Task: estimate the PBEsol result for LaYMo₂N₆ in Pm, #6 (under uniaxial strain of +2.4% in the [001] direction).
Answer: energy relative to the unstrained cell 2.940 meV/atom and uniaxial stress, positive in tension 2.487 GPa

Q: What does PET-OMat-S (machine-learned potential) give for ordered Si₀.₄₃₇₅Ge₀.₅₆₂₅ in P3m1, #156 (uniaxial [0001] strain of +2.4%, laterally clamped)?
A: The energy relative to the unstrained cell is 6.134 meV/atom and the uniaxial stress, positive in tension is 3.627 GPa.

Q: What does PBEsol give for ScGaAlN3 in Imm2 (-1.5% uniaxial strain along [010])?
A: The energy relative to the unstrained cell is 1.952 meV/atom and the uniaxial stress, positive in tension is -4.256 GPa.

Q: What does PET-OMat-S (machine-learned potential) give for Co₂ZrGe₂ in I4/mmm, #139 (biaxial ε∥ = +0.8%, (110) plane)?
A: The energy relative to the unstrained cell is 1.706 meV/atom and the mean in-plane stress, positive in tension is 2.328 GPa.

Task: estimate the vdW-DF result for CuBS2 in I-42d (+1% uniaxial strain along [110], other dimensions held).
Answer: energy relative to the unstrained cell 0.801 meV/atom and uniaxial stress, positive in tension 1.646 GPa

Task: estimate the PET-OMat-S (machine-learned potential) result for Co4Ga3Ge in P4/mmm (+1% uniaxial strain along [110]).
Answer: energy relative to the unstrained cell 0.428 meV/atom and uniaxial stress, positive in tension 1.192 GPa

Task: estimate the EAM (force field) result for CoPdNi4 in P3m1 (+2.4% uniaxial strain along [11-20], other dimensions held).
Answer: energy relative to the unstrained cell 5.156 meV/atom and uniaxial stress, positive in tension 5.494 GPa

Q: What does vdW-DF3-opt1 give for bismuth selenobromide in P6₃mc, #186 (biaxial ε∥ = +2.25%, (0001) plane)?
A: The energy relative to the unstrained cell is 5.484 meV/atom and the mean in-plane stress, positive in tension is 1.312 GPa.

Q: What does r2SCAN give for copper aluminum diselenide in P4₂/m, #84 (biaxial ε∥ = +1.5%, (001) plane)?
A: The energy relative to the unstrained cell is 0.897 meV/atom and the mean in-plane stress, positive in tension is 0.338 GPa.

Q: What does PET-MAD-S 1.6 (machine-learned potential) give for MgHgZnSe₃ in P3m1, #156 (biaxial ε∥ = -2%, (11-20) plane)?
A: The energy relative to the unstrained cell is 5.227 meV/atom and the mean in-plane stress, positive in tension is -1.620 GPa.

Q: What does optPBE-vdW give for ordered Mg₀.₅Cd₀.₅S₀.₅Te₀.₅ in P3m1, #156 (under uniaxial strain of +0.5% in the [0001] direction)?
A: The energy relative to the unstrained cell is 0.102 meV/atom and the uniaxial stress, positive in tension is 0.265 GPa.

Q: What does BEEF-vdW give for Ag₂HgSnS₂Se₂ in Fmm2, #42 (biaxial ε∥ = +2.4%, (001) plane)?
A: The energy relative to the unstrained cell is 3.273 meV/atom and the mean in-plane stress, positive in tension is 0.783 GPa.

Task: estimate the rVV10 result for CdHg3O4 in Pm (+2% biaxial strain in the (010) plane).
Answer: energy relative to the unstrained cell 4.503 meV/atom and mean in-plane stress, positive in tension 2.078 GPa

Task: estimate the r2SCAN result for RuAsTe in P2₁/c, #14 (+1.8% shear, axes [100] and [010]).
Answer: energy relative to the unstrained cell 2.107 meV/atom and shear stress 1.881 GPa

Task: estimate the HSE06 result for Sn4SiGe3 in Pmm2 (+2.25% shear strain between [001] and [100]).
Answer: energy relative to the unstrained cell 1.910 meV/atom and shear stress 0.957 GPa

Q: What does SevenNet-0 (machine-learned potential) give for layered hexagonal MgMoN₂ (+2.25% shear, axes [0001] and [11-20])?
A: The energy relative to the unstrained cell is 1.436 meV/atom and the shear stress is 2.062 GPa.

Task: estimate the optB88-vdW result for Mg5Se2Te3 in I-4m2 (-0.8% uniaxial strain along [001]).
Answer: energy relative to the unstrained cell 0.127 meV/atom and uniaxial stress, positive in tension -0.154 GPa

Q: What does PET-MAD-S 1.6 (machine-learned potential) give for BaSnF6 in Fm-3m (+0.8% biaxial strain in the (001) plane)?
A: The energy relative to the unstrained cell is 0.988 meV/atom and the mean in-plane stress, positive in tension is 0.796 GPa.

Q: What does PET-OMAD-S (machine-learned potential) give for hexagonal Ni₃Sn (+1.6% biaxial strain in (0001), no Poisson relaxation)?
A: The energy relative to the unstrained cell is 7.460 meV/atom and the mean in-plane stress, positive in tension is 5.919 GPa.

Q: What does r2SCAN give for α-quartz GeO2 in P3121 (-1.5% biaxial strain in the (0001) plane)?
A: The energy relative to the unstrained cell is 1.464 meV/atom and the mean in-plane stress, positive in tension is -1.178 GPa.

Task: estimate the PET-MAD-S 1.6 (machine-learned potential) result for ordered Ta₁.₅Nb₂.₅Pt in Amm2, #38 (+1.2% shear, axes [010] and [100]).
Answer: energy relative to the unstrained cell 0.584 meV/atom and shear stress 0.911 GPa

Task: estimate the r2SCAN result for ordered In₀.₅Ga₀.₅N in R3m, #160 (+2% biaxial strain in (0001), no Poisson relaxation).
Answer: energy relative to the unstrained cell 11.68 meV/atom and mean in-plane stress, positive in tension 6.865 GPa

Task: estimate the PBEsol result for MgZn₂N₂ in P-3m1, #164 (+2% biaxial strain in (0001), no Poisson relaxation).
Answer: energy relative to the unstrained cell 8.121 meV/atom and mean in-plane stress, positive in tension 6.771 GPa

Q: What does SevenNet-l3i5 (machine-learned potential) give for Pt2Cu3 in R-3m (+2.4% biaxial strain in the (0001) plane)?
A: The energy relative to the unstrained cell is 15.94 meV/atom and the mean in-plane stress, positive in tension is 7.399 GPa.